Simulation summary

formula & space group & system & theory & remark & result & measured \\
\hline
VMo2SiC4 & P3m1 & - & PBEsol & doubtful: two programs disagree under PBEsol & second-order elastic constant C11 340.0 GPa; second-order elastic constant C12 234.2 GPa & - \\
chalcopyrite NaPN2 & I-42d & - & GAM & - & static dielectric constant ε_0 9.9 & - \\
Li2Zn3Al & R-3m & - & PBEsol & - & K_0 58 GPa & - \\
TaNb2Mo3 & Cmmm & - & PBEsol & - & softest optical mode frequency at q = 0 (negative if unstable) 64.70 1/cm; λ_ep 0.307; electronic MFP λ_e (T = 300 K) 13.74 nm & - \\
CdGePAs & I212121 & - & HSE06 & - & V/N 23.9 Å³/atom & - \\
Ru4CoNi5 & P2/m & - & PBEsol & - & V/N 11.8 Å³/atom & - \\
BiScSeTe2 & R-3m & - & rVV10 & - & V/N 31.4 Å³/atom & - \\
MgCdZnS3 & P1 & - & PBEsol & - & computed band gap 2.02 eV & - \\
L12 NbRu3 & - & uniaxially strained by -1% along [001] & PET-OMAD-S (machine-learned potential) & - & softest optical mode frequency at q = 0 (negative if unstable) 148.1 1/cm & - \\
AlTi & Cmme & - & PBEsol & doubtful: it relaxed to a cell whose proportions differ from the given one's by over 8% & ρλ figure of merit for basal-plane transport 10.04 10⁻¹⁶ Ω m²; bulk resistivity × MFP, c direction 11.91 10⁻¹⁶ Ω m² & - \\
Sr2PtZnN & P4/mmm & - & PBEsol & - & K_0 66 GPa & - \\
Y2Ni2Ga & Immm & (001) in-plane biaxial strain of -1.5% & HSE06 & - & computed band gap 0.00 eV & - \\
Ru2PtCu2Al3 & Cmm2 & - & PET-MAD-S 1.6 (machine-learned potential) & without LO-TO splitting & highest Γ-point phonon frequency 453 1/cm & - \\
Ti2RhAl3 & P3m1 & - & MS0 & - & computed band gap 0.00 eV & - \\
V3Fe & Pm-3n & - & RPA@r2SCAN & doubtful: it includes the strain energy of another functional's geometry & formation energy from the elements -0.11 eV atom⁻¹ & - \\
silicon carbide (SiC) & P-6m2 & uniaxially strained by -3% along [0001] & HSE12 & - & computed direct band gap 2.993 eV & unstrained SiC (3C, F-43m): smallest direct gap 5.8 eV (X5v-X1c critical point transition, assigned with band calculation, reflectivity) \\
CrB-type YGe & Cmcm & +2.4% shear strain between [010] and [100] & r2SCAN & without LO-TO splitting & highest Γ-point phonon frequency 207 1/cm & - \\
wolframite nickel tungstate & - & - & AM05 & not the ground state & magnetization M 0.33 μ_B/atom & - \\
ordered Hg0.5Zn0.5Se & Cm & - & Stillinger-Weber (force field) & - & arithmetic mean of the Voigt and Reuss shear moduli 22.47 GPa; modulus of elasticity (Hill average) 59.75 GPa; ν_H 0.329; polycrystalline longitudinal elastic wave velocity v_l 3.564 km/s; transverse elastic wave velocity in the polycrystal 1.798 km/s; Debye temperature from elastic constants 204.4 K & - \\
Sn3Sb2 & P-3m1 & - & OFR2 & doubtful: it includes the strain energy of another functional's geometry & formation energy from the elements 0.14 eV atom⁻¹ & - \\
TiMoSiGe & Pmm2 & - & PBEsol & - & unit-cell edge length a 2.965 angstrom; lattice parameter b 7.910 angstrom; unit-cell edge length c 5.134 angstrom; ρ_calc 6.744 g/cc; average nearest-neighbor distance ⟨d_NN⟩ 2.587 angstrom & - \\
AgGa3As2S2 & P-4m2 & - & LC-ωPBE & - & computed band gap 6.11 eV & - \\
BaYTe2F & P4/mmm & - & PBEsol & - & K_0 50 GPa & - \\
ordered LaHg0.75Zn0.25 & P4/mmm & 8 GPa & MS-PBEl & - & V/N 25.3 Å³/atom & - \\